Simulation summary

Within transition-state theory on optB88-vdW//r2SCAN+rVV10, the reaction [C2H2N3]* + MoO2Cl2 → Cl* + [C2H2N3]MoO2Cl at a full inhibitor layer of 1,2,4-triazole (bound by triazole + OH* → C2H2N3* + H2O; 3.4 per nm²) on amorphous SiO2 surface with an OH density of 4.1 nm⁻² (surface cell area 1.45 nm², p = 10 Pa) (remark: not checked against measurements; one patch of a glass that a learned potential made; the slab has a lower form; with estimated vibrations) is found to have a log10 of the rate constant of desorption of the gaseous product in s⁻¹ (400 °C) of 12.5.